DFT results

[DFT (PBE)] WMn3Co4P4 (Pm, #6), (100) in-plane biaxial strain of +1.5%: lattice constant a = 5.808 Å, lattice constant b = 3.558 Å, lattice constant c = 6.829 Å, density = 8.335 g/cm³, mean distance to the nearest neighbour = 2.289 Å, shortest distance from Co to its first shell of neighbours = 2.180 Å
[PBE+U] V2Ga4O9 (Pbam, #55): lattice constant a = 7.952 Å, lattice constant b = 8.116 Å, lattice constant c = 6.107 Å
[DFT (PBE)] ordered GaAs0.5Sb0.5 (P3m1, #156), (0001) in-plane biaxial strain of +1%: lattice constant a = 4.266 Å, lattice constant c = 6.938 Å, density = 5.105 g/cm³, mean distance to the nearest neighbour = 2.559 Å, shortest distance from Ga to its first shell of neighbours = 2.504 Å, longest distance from Ga to its first shell of neighbours = 2.699 Å
[r²SCAN+D3(BJ)] ordered MoS1.5Se0.5 (P3m1, #156), P = 1.5 GPa: lattice constant a = 3.188 Å, lattice constant c = 12.24 Å, density = 5.660 g/cm³, mean distance to the nearest neighbour = 2.417 Å, mean distance from the Mo site to its 6 nearest neighbours = 2.427 Å
[DFT (PBEsol)] Pb2HfSnO6 (Pmm2), +1.2% biaxial strain in the (001) plane: lattice constant a = 4.146 Å, lattice constant b = 8.245 Å, lattice constant c = 4.119 Å, density = 9.525 g/cm³, mean distance to the nearest neighbour = 2.140 Å, shortest distance from O to its first shell of neighbours = 1.988 Å
[DFT (PBE)] LiCoSn4 (I4/mcm, #140): lattice constant a = 6.532 Å, lattice constant c = 11.61 Å
[DFT (PBE)] ordered PtSi0.5Ge0.5 (Pmc21, #26), (001) in-plane biaxial strain of +1%: lattice constant a = 3.726 Å, lattice constant b = 6.163 Å, lattice constant c = 5.686 Å, density = 12.48 g/cm³, mean distance to the nearest neighbour = 2.450 Å, shortest distance from Pt to its first shell of neighbours = 2.399 Å
[r²SCAN+D3(BJ)] AlB3N4 (Imm2, #44): lattice constant a = 2.622 Å, lattice constant b = 27.46 Å, lattice constant c = 4.470 Å, density = 2.383 g/cm³, mean distance to the nearest neighbour = 1.495 Å
[DFT (PBEsol)] ordered In0.5Ga0.25Al0.25N (Cm, #8), +0.75% [100] uniaxial strain: lattice constant a = 11.22 Å, lattice constant b = 3.322 Å, lattice constant c = 5.740 Å, density = 6.034 g/cm³, mean distance to the nearest neighbour = 1.967 Å, shortest distance from Al to its first shell of neighbours = 1.869 Å
[DFT (PBE)] RbK2Mn2F7 (I4/mmm), +1.5% biaxial strain in the (001) plane (remark: not the ground state): lattice constant a = 4.343 Å, lattice constant c = 21.65 Å, density = 3.306 g/cm³, mean distance to the nearest neighbour = 2.281 Å, shortest distance from K to its first shell of neighbours = 2.607 Å, longest distance from K to its first shell of neighbours = 3.079 Å
[DFT (PBE)] Mn2PBr (Cm, #8), -1% [100] uniaxial strain: lattice constant a = 6.726 Å, lattice constant b = 3.640 Å, lattice constant c = 6.497 Å, density = 4.624 g/cm³, mean distance to the nearest neighbour = 2.392 Å, shortest distance from P to its first shell of neighbours = 2.321 Å
[DFT (PBE)] Ba2TiRuO6 (Amm2), +1.5% biaxial strain in the (001) plane: lattice constant a = 8.228 Å, lattice constant b = 5.770 Å, lattice constant c = 5.645 Å, density = 6.439 g/cm³, mean distance to the nearest neighbour = 2.136 Å, shortest distance from Ba to its first shell of neighbours = 2.794 Å
[DFT (PBEsol)] ordered CuGa0.5Al0.5O2 (P-3m1, #164): lattice constant a = 2.912 Å, lattice constant c = 11.37 Å, density = 5.726 g/cm³, mean distance to the nearest neighbour = 1.875 Å, shortest distance from Al to its first shell of neighbours = 1.930 Å, longest distance from Al to its first shell of neighbours = 1.930 Å
[DFT (PBE)] Sr2InSbN4 (C2/m, #12), (001) in-plane biaxial strain of +1.5%: lattice constant a = 11.96 Å, lattice constant b = 3.510 Å, lattice constant c = 5.914 Å, density = 6.386 g/cm³, mean distance to the nearest neighbour = 2.336 Å, shortest distance from In to its first shell of neighbours = 2.341 Å
[DFT (PBEsol)] NaMnH3 (Pm-3m) (remark: not the ground state): lattice constant a = 3.693 Å, density = 2.669 g/cm³, mean distance to the nearest neighbour = 1.999 Å, shortest distance from H to its first shell of neighbours = 1.846 Å, longest distance from H to its first shell of neighbours = 1.846 Å
[PBE+D3(BJ)] ordered W0.5Mo0.5S2 (P2/m, #10): lattice constant a = 5.451 Å, lattice constant b = 3.146 Å, lattice constant c = 6.231 Å, density = 6.631 g/cm³, mean distance to the nearest neighbour = 2.418 Å, β of the conventional cell = 107.0 °